Relaxed structures from a DFT study of PtCoO2 (R-3m); delafossite structure, in shear on (0001) along [0-110]

They can include metastable forms, forms that only their symmetry keeps from distorting, and reference structures, such as a clean host or a free molecule. Many lattices were held, and may come from another functional.

The crystal (PtCoO2), relaxed in r2SCAN with its shear strain held at 1.4% and its other strains free:
{"group": "C2/m", "cell": {"a": 4.892, "b": 2.821, "c": 6.176, "beta": 106.11}, "sites": [["Co", "2d", 0, 0.5, 0.5], ["O", "4i", 0.1103, 0, 0.3369], ["Pt", "2a", 0, 0, 0]]}

The crystal (PtCoO2), relaxed in r2SCAN with its shear strain held at 3.5% and its other strains free:
{"group": "C2/m", "cell": {"a": 4.896, "b": 2.819, "c": 6.21, "beta": 107.23}, "sites": [["Co", "2d", 0, 0.5, 0.5], ["O", "4i", 0.1074, 0, 0.3368], ["Pt", "2a", 0, 0, 0]]}

The crystal (PtCoO2), relaxed in r2SCAN with its shear strain held at 7% and its other strains free:
{"group": "C2/m", "cell": {"a": 4.902, "b": 2.816, "c": 6.269, "beta": 109.08}, "sites": [["Co", "2d", 0, 0.5, 0.5], ["O", "4i", 0.1024, 0, 0.3365], ["Pt", "2a", 0, 0, 0]]}

The crystal (PtCoO2), relaxed in r2SCAN with its shear strain held at 10.5% and its other strains free:
{"group": "C2/m", "cell": {"a": 4.907, "b": 2.814, "c": 6.331, "beta": 110.9}, "sites": [["Co", "2d", 0, 0.5, 0.5], ["O", "4i", 0.0973, 0, 0.3361], ["Pt", "2a", 0, 0, 0]]}

The crystal (PtCoO2), relaxed in r2SCAN with its shear strain held at 14% and its other strains free:
{"group": "C2/m", "cell": {"a": 4.912, "b": 2.812, "c": 6.385, "beta": 112.51}, "sites": [["Co", "2c", 0, 0, 0.5], ["O", "4i", 0.2432, 0, 0.3354], ["Pt", "2a", 0, 0, 0]]}

The crystal (PtCoO2), relaxed in r2SCAN with its shear strain held at 17.5% and its other strains free:
{"group": "C2/m", "cell": {"a": 4.915, "b": 2.81, "c": 6.295, "beta": 110.83}, "sites": [["Co", "2c", 0, 0, 0.5], ["O", "4i", 0.2476, 0, 0.3346], ["Pt", "2a", 0, 0, 0]]}

The crystal (PtCoO2), relaxed in r2SCAN with its shear strain held at 21% and its other strains free:
{"group": "C2/m", "cell": {"a": 4.915, "b": 2.81, "c": 6.211, "beta": 109.08}, "sites": [["Co", "2c", 0, 0, 0.5], ["O", "4i", 0.248, 0.5, 0.6664], ["Pt", "2a", 0, 0, 0]]}

The crystal (PtCoO2), relaxed in r2SCAN with its shear strain held at 24.5% and its other strains free:
{"group": "C2/m", "cell": {"a": 4.911, "b": 2.81, "c": 6.135, "beta": 107.26}, "sites": [["Co", "2c", 0, 0, 0.5], ["O", "4i", 0.2436, 0.5, 0.6676], ["Pt", "2a", 0, 0, 0]]}

The crystal (PtCoO2), relaxed in r2SCAN with its shear strain held at 28% and its other strains free:
{"group": "C2/m", "cell": {"a": 4.902, "b": 2.812, "c": 6.07, "beta": 105.34}, "sites": [["Co", "2c", 0, 0, 0.5], ["O", "4i", 0.2389, 0.5, 0.6688], ["Pt", "2a", 0, 0, 0]]}

The crystal (PtCoO2), relaxed in r2SCAN with its shear strain held at 31.5% and its other strains free:
{"group": "C2/m", "cell": {"a": 4.884, "b": 2.815, "c": 6.024, "beta": 103.31}, "sites": [["Co", "2c", 0, 0, 0.5], ["O", "4i", 0.2336, 0.5, 0.6699], ["Pt", "2a", 0, 0, 0]]}

The crystal (PtCoO2), relaxed in r2SCAN with its shear strain held at 38.5% and its other strains free:
{"group": "C2/m", "cell": {"a": 4.797, "b": 2.808, "c": 6.082, "beta": 98.64}, "sites": [["Co", "2c", 0, 0, 0.5], ["O", "4i", 0.2163, 0.5, 0.6682], ["Pt", "2a", 0, 0, 0]]}

The crystal (PtCoO2), relaxed in r2SCAN with its shear strain held at 35% and its other strains free:
{"group": "C2/m", "cell": {"a": 4.851, "b": 2.816, "c": 6.015, "beta": 101.09}, "sites": [["Co", "2c", 0, 0, 0.5], ["O", "4i", 0.2268, 0.5, 0.6703], ["Pt", "2a", 0, 0, 0]]}

The crystal (PtCoO2), relaxed in PBEsol with its shear strain held at 1.4% and its other strains free:
{"group": "C2/m", "cell": {"a": 4.871, "b": 2.809, "c": 6.145, "beta": 106.12}, "sites": [["Co", "2d", 0, 0.5, 0.5], ["O", "4i", 0.1104, 0, 0.3367], ["Pt", "2a", 0, 0, 0]]}

The crystal (PtCoO2), relaxed in PBEsol with its shear strain held at 3.5% and its other strains free:
{"group": "C2/m", "cell": {"a": 4.875, "b": 2.806, "c": 6.18, "beta": 107.24}, "sites": [["Co", "2d", 0, 0.5, 0.5], ["O", "4i", 0.1076, 0, 0.3366], ["Pt", "2a", 0, 0, 0]]}

The crystal (PtCoO2), relaxed in PBEsol with its shear strain held at 7% and its other strains free:
{"group": "C2/m", "cell": {"a": 4.882, "b": 2.802, "c": 6.24, "beta": 109.09}, "sites": [["Co", "2d", 0, 0.5, 0.5], ["O", "4i", 0.1029, 0, 0.3363], ["Pt", "2a", 0, 0, 0]]}

The crystal (PtCoO2), relaxed in PBEsol with its shear strain held at 10.5% and its other strains free:
{"group": "C2/m", "cell": {"a": 4.887, "b": 2.799, "c": 6.303, "beta": 110.9}, "sites": [["Co", "2d", 0, 0.5, 0.5], ["O", "4i", 0.0981, 0, 0.3359], ["Pt", "2a", 0, 0, 0]]}

The crystal (PtCoO2), relaxed in PBEsol with its shear strain held at 14% and its other strains free:
{"group": "C2/m", "cell": {"a": 4.892, "b": 2.796, "c": 6.36, "beta": 112.51}, "sites": [["Co", "2c", 0, 0, 0.5], ["O", "4i", 0.2421, 0, 0.3352], ["Pt", "2a", 0, 0, 0]]}

The crystal (PtCoO2), relaxed in PBEsol with its shear strain held at 17.5% and its other strains free:
{"group": "C2/m", "cell": {"a": 4.893, "b": 2.794, "c": 6.273, "beta": 110.81}, "sites": [["Co", "2c", 0, 0, 0.5], ["O", "4i", 0.2463, 0, 0.3344], ["Pt", "2a", 0, 0, 0]]}

The crystal (PtCoO2), relaxed in PBEsol with its shear strain held at 21% and its other strains free:
{"group": "C2/m", "cell": {"a": 4.893, "b": 2.793, "c": 6.192, "beta": 109.06}, "sites": [["Co", "2c", 0, 0, 0.5], ["O", "4i", 0.2495, 0.5, 0.6666], ["Pt", "2a", 0, 0, 0]]}

The crystal (PtCoO2), relaxed in PBEsol with its shear strain held at 24.5% and its other strains free:
{"group": "C2/m", "cell": {"a": 4.889, "b": 2.792, "c": 6.118, "beta": 107.24}, "sites": [["Co", "2c", 0, 0, 0.5], ["O", "4i", 0.2453, 0.5, 0.6678], ["Pt", "2a", 0, 0, 0]]}

The crystal (PtCoO2), relaxed in PBEsol with its shear strain held at 28% and its other strains free:
{"group": "C2/m", "cell": {"a": 4.878, "b": 2.793, "c": 6.06, "beta": 105.3}, "sites": [["Co", "2c", 0, 0, 0.5], ["O", "4i", 0.2406, 0.5, 0.669], ["Pt", "2a", 0, 0, 0]]}

The crystal (PtCoO2), relaxed in PBEsol with its shear strain held at 31.5% and its other strains free:
{"group": "C2/m", "cell": {"a": 4.857, "b": 2.794, "c": 6.022, "beta": 103.23}, "sites": [["Co", "2c", 0, 0, 0.5], ["O", "4i", 0.2353, 0.5, 0.6699], ["Pt", "2a", 0, 0, 0]]}

The crystal (PtCoO2), relaxed in PBEsol with its shear strain held at 38.5% and its other strains free:
{"group": "C2/m", "cell": {"a": 4.754, "b": 2.774, "c": 6.17, "beta": 98.35}, "sites": [["Co", "2c", 0, 0, 0.5], ["O", "4i", 0.2149, 0.5, 0.6655], ["Pt", "2a", 0, 0, 0]]}

The crystal (PtCoO2), relaxed in PBEsol with its shear strain held at 36.75% and its other strains free:
{"group": "C2/m", "cell": {"a": 4.796, "b": 2.788, "c": 6.058, "beta": 99.77}, "sites": [["Co", "2c", 0, 0, 0.5], ["O", "4i", 0.2233, 0.5, 0.6691], ["Pt", "2a", 0, 0, 0]]}

The crystal (PtCoO2), relaxed in PBEsol with its shear strain held at 35% and its other strains free:
{"group": "C2/m", "cell": {"a": 4.821, "b": 2.791, "c": 6.028, "beta": 100.98}, "sites": [["Co", "2c", 0, 0, 0.5], ["O", "4i", 0.2282, 0.5, 0.6699], ["Pt", "2a", 0, 0, 0]]}

The crystal (PtCoO2), relaxed in RPBE with its shear strain held at 1.4% and its other strains free:
{"group": "C2/m", "cell": {"a": 4.993, "b": 2.88, "c": 6.256, "beta": 106.23}, "sites": [["Co", "2d", 0, 0.5, 0.5], ["O", "4i", 0.1106, 0, 0.3369], ["Pt", "2a", 0, 0, 0]]}

The crystal (PtCoO2), relaxed in RPBE with its shear strain held at 3.5% and its other strains free:
{"group": "C2/m", "cell": {"a": 4.996, "b": 2.878, "c": 6.291, "beta": 107.35}, "sites": [["Co", "2d", 0, 0.5, 0.5], ["O", "4i", 0.1079, 0, 0.3368], ["Pt", "2a", 0, 0, 0]]}

The crystal (PtCoO2), relaxed in RPBE with its shear strain held at 7% and its other strains free:
{"group": "C2/m", "cell": {"a": 5.001, "b": 2.876, "c": 6.353, "beta": 109.18}, "sites": [["Co", "2d", 0, 0.5, 0.5], ["O", "4i", 0.1034, 0, 0.3365], ["Pt", "2a", 0, 0, 0]]}

The crystal (PtCoO2), relaxed in RPBE with its shear strain held at 10.5% and its other strains free:
{"group": "C2/m", "cell": {"a": 5.005, "b": 2.873, "c": 6.418, "beta": 110.99}, "sites": [["Co", "2d", 0, 0.5, 0.5], ["O", "4i", 0.0987, 0, 0.3361], ["Pt", "2a", 0, 0, 0]]}

The crystal (PtCoO2), relaxed in RPBE with its shear strain held at 14% and its other strains free:
{"group": "C2/m", "cell": {"a": 5.006, "b": 2.872, "c": 6.482, "beta": 112.65}, "sites": [["Co", "2c", 0, 0, 0.5], ["O", "4i", 0.2415, 0, 0.3354], ["Pt", "2a", 0, 0, 0]]}

The crystal (PtCoO2), relaxed in RPBE with its shear strain held at 17.5% and its other strains free:
{"group": "C2/m", "cell": {"a": 5.005, "b": 2.871, "c": 6.394, "beta": 110.94}, "sites": [["Co", "2c", 0, 0, 0.5], ["O", "4i", 0.2457, 0, 0.3346], ["Pt", "2a", 0, 0, 0]]}

The crystal (PtCoO2), relaxed in RPBE with its shear strain held at 21% and its other strains free:
{"group": "C2/m", "cell": {"a": 5.002, "b": 2.871, "c": 6.313, "beta": 109.17}, "sites": [["Co", "2c", 0, 0, 0.5], ["O", "4i", 0.2498, 0, 0.3336], ["Pt", "2a", 0, 0, 0]]}

The crystal (PtCoO2), relaxed in RPBE with its shear strain held at 24.5% and its other strains free:
{"group": "C2/m", "cell": {"a": 4.996, "b": 2.872, "c": 6.24, "beta": 107.33}, "sites": [["Co", "2c", 0, 0, 0.5], ["O", "4i", 0.2461, 0.5, 0.6675], ["Pt", "2a", 0, 0, 0]]}

The crystal (PtCoO2), relaxed in RPBE with its shear strain held at 28% and its other strains free:
{"group": "C2/m", "cell": {"a": 4.982, "b": 2.875, "c": 6.185, "beta": 105.37}, "sites": [["Co", "2c", 0, 0, 0.5], ["O", "4i", 0.2415, 0.5, 0.6685], ["Pt", "2a", 0, 0, 0]]}

The crystal (PtCoO2), relaxed in RPBE with its shear strain held at 31.5% and its other strains free:
{"group": "C2/m", "cell": {"a": 4.956, "b": 2.875, "c": 6.15, "beta": 103.27}, "sites": [["Co", "2c", 0, 0, 0.5], ["O", "4i", 0.236, 0.5, 0.6692], ["Pt", "2a", 0, 0, 0]]}

The crystal (PtCoO2), relaxed in RPBE with its shear strain held at 33.25% and its other strains free:
{"group": "C2/m", "cell": {"a": 4.936, "b": 2.873, "c": 6.161, "beta": 102.12}, "sites": [["Co", "2c", 0, 0, 0.5], ["O", "4i", 0.2321, 0.5, 0.6688], ["Pt", "2a", 0, 0, 0]]}

The crystal (PtCoO2), relaxed in RPBE with its shear strain held at 38.5% and its other strains free:
{"group": "C2/m", "cell": {"a": 4.761, "b": 2.749, "c": 10.557, "beta": 94.68}, "sites": [["Co", "2a", 0, 0, 0], ["O", "4i", 0.1834, 0.5, 0.0924], ["Pt", "2c", 0, 0, 0.5]]}

The crystal (PtCoO2), relaxed in RPBE with its shear strain held at 36.75% and its other strains free:
{"group": "C2/m", "cell": {"a": 4.875, "b": 2.855, "c": 6.272, "beta": 99.57}, "sites": [["Co", "2c", 0, 0, 0.5], ["O", "4i", 0.2207, 0.5, 0.6652], ["Pt", "2a", 0, 0, 0]]}

The crystal (PtCoO2), relaxed in RPBE with its shear strain held at 35.88% and its other strains free:
{"group": "C2/m", "cell": {"a": 4.896, "b": 2.865, "c": 6.207, "beta": 100.29}, "sites": [["Co", "2c", 0, 0, 0.5], ["O", "4i", 0.2249, 0.5, 0.6674], ["Pt", "2a", 0, 0, 0]]}

The crystal (PtCoO2), relaxed in RPBE with its shear strain held at 35% and its other strains free:
{"group": "C2/m", "cell": {"a": 4.914, "b": 2.868, "c": 6.182, "beta": 100.94}, "sites": [["Co", "2c", 0, 0, 0.5], ["O", "4i", 0.228, 0.5, 0.6682], ["Pt", "2a", 0, 0, 0]]}
